First-principles data

formula & space group & case & functional & remark & substitution energy [eV] \\
\hline
Cr3Si-type Mo₃Al & - & silicon substitutional on aluminum (Si_Al), 1 in 8 & DFT (PBEsol) & - & -0.53 \\
tetragonal CaPt₃B & P4mm & oxygen substitutional on boron (O_B), 1 in 8 & hybrid DFT (HSE06) & doubtful & 1.17 \\
monoclinic Ba₂SrTi₃O₉ & Cm & yttrium substitutional on barium (Y_Ba), 1 in 4 & PET-MAD-S 1.6 (machine-learned potential) & - & -0.50 \\
orthorhombic TiIr₂Al₈ & Immm & gold substitutional on iridium (Au_Ir), 1 in 6 & r²SCAN+SOC & doubtful: it includes the strain energy of another functional's geometry & 1.40 \\
hexagonal Mg₃Y₃CuZnAl & P-6 & lutetium substitutional on yttrium (Lu_Y), 1 in 9 & r²SCAN+SOC & doubtful: it includes the strain energy of another functional's geometry & 0.17 \\
orthorhombic Ag₂La₄HgSn & Pmmm & lead substitutional on tin (Pb_Sn), 1 in 4 & SevenNet-l3i5 (machine-learned potential) & - & 0.42 \\
tetragonal In₂GaP₂Sb & I-4m2 & zinc substitutional on indium (Zn_In), 1 in 10 & DFT (PBEsol) & - & -0.02 \\
trigonal HfSeTe & P3m1 & arsenic substitutional on selenium (As_Se) (site 1 of 4), 1 in 16 & BEEF-vdW & - & 1.90 \\
Mg2LaAg & F-43m & Zn substituting for Mg (next to 4 Ag and 4 Mg), 1 in 16 & DFT (PBEsol) & - & 0.31 \\
VWRh6 & P-6m2 & Nb substituting for V, 1 in 6 & DFT (r2SCAN) & - & -0.55 \\
LiBa2AlS4 & P21/m & Cl substituting for S (site 1 of 3), 1 in 16 & DFT (PBEsol) & - & 0.67 \\
monoclinic BiS₂ (bismuth disulfide) & C2/m & antimony substitutional on bismuth (Sb_Bi) (site 1 of 2), 1 in 12 & DFT (LDA) & doubtful: it includes the strain energy of another functional's geometry & 0.26 \\
tetragonal TaNi₉Sb₂ & P4/mmm & tungsten substitutional on tantalum (W_Ta), 1 in 4 & optB88-vdW & doubtful: it includes the strain energy of another functional's geometry & 1.42 \\
orthorhombic SrYCuS₃ & Cmcm & phosphorus substitutional on sulfur (P_S) (5-fold site), 1 in 18 & hybrid DFT (HSE06) & doubtful: it includes the strain energy of another functional's geometry & 3.26 \\
monoclinic Hf₃Ta₄NbC₈ & P2/m & bismuth substitutional on tantalum (Bi_Ta) (site 1 of 3), 1 in 8 & DFT (LDA) & doubtful: it includes the strain energy of another functional's geometry & 7.84 \\
YSc4GaN6 & P2/m & O substituting for N (site 4 of 4), 1 in 12 & AM05 & doubtful: it includes the strain energy of another functional's geometry & -2.59 \\
Zr2AgAl & P4/mmm & Zn substituting for Al, 1 in 8 & DFT (r2SCAN) & - & 0.54 \\
orthorhombic ordered Ga₀.₇₅Al₀.₂₅P₀.₂₅Sb₀.₇₅ & Amm2 & silicon substitutional on antimony (Si_Sb) (next to 4 Ga), 1 in 12 & DFT (r2SCAN) & - & 0.78 \\
TiNbGe & P4/nmm & Mn substituting for Ti, 1 in 8 & DFT (PBEsol) & - & 0.44 \\
D019 WIr₃ & - & lutetium substitutional on tungsten (Lu_W), 1 in 6 & hybrid DFT (HSE06) & - & -1.39 \\
Li2SnGeS4 & Cm & Si substituting for Ge, 1 in 4 & DFT (LDA) & doubtful: it includes the strain energy of another functional's geometry & -1.03 \\
cubic ordered ZnSe₀.₂₅Te₀.₇₅ & P-43m & arsenic substitutional on selenium (As_Se), 1 in 4 & PET-OMAD-S (machine-learned potential) & - & 1.37 \\
tetragonal CdSiSb₂ & I-42d & gallium substitutional on silicon (Ga_Si), 1 in 8 & DFT (r2SCAN) & doubtful & -0.38 \\
Ni3Sn & I4/mmm & Pb substituting for Sn, 1 in 8 & DFT (PBEsol) & - & 1.37 \\
tetragonal Y₂Ru₃CoSi₄ & P-4m2 & iridium substitutional on cobalt (Ir_Co), 1 in 4 & hybrid DFT (HSE06) & - & -1.84 \\
trigonal MoVSn₂S₈ & P3m1 & tellurium substitutional on sulfur (Te_S) (site 2 of 8), 1 in 32 & rVV10 & - & 1.08 \\
wurtzite magnesium telluride & P6₃mc & iron substitutional on magnesium (Fe_Mg), 1 in 24 & r²SCAN+rVV10 & doubtful: the run may have ended in a false, metastable or unconverged electronic or spin state & 2.69 \\
rhombohedral RhTe₆I₃ & R-3c & nickel substitutional on rhodium (Ni_Rh), 1 in 4 & vdW-DF-C09 & doubtful: it includes the strain energy of another functional's geometry & 1.47 \\
monoclinic PdNi₂Se₂ & C2/m & aluminum substitutional on nickel (Al_Ni), 1 in 16 & hybrid DFT (HSE06) & doubtful: it includes the strain energy of another functional's geometry & -1.23 \\
hexagonal Al₃PAs₂ & P6₃mc & germanium substitutional on arsenic (Ge_As) (site 1 of 2), 1 in 16 & DFT (LDA) & doubtful: it includes the strain energy of another functional's geometry & 1.81 \\
L12 TaRh₃ & - & magnesium substitutional on tantalum (Mg_Ta), 1 in 8 & hybrid DFT (HSE06) & - & 1.57 \\
rhombohedral Nb₃Mo₃CoAl & R3 & palladium substitutional on cobalt (Pd_Co), 1 in 4 & SOGGA & doubtful: it includes the strain energy of another functional's geometry & -0.36 \\